DFT results

gaseous [Al(SH)3]2 by PBE0-D3(BJ) => min. d(Al-S) (central atom–ligand) 2.186 angstrom, maximum Al-S distance between the central atom and its ligands 2.372 angstrom, partial charge on the central Al from IAO population analysis 0.70 e, QTAIM charge on the central Al 2.31 e, distance between the two central atoms 3.108 angstrom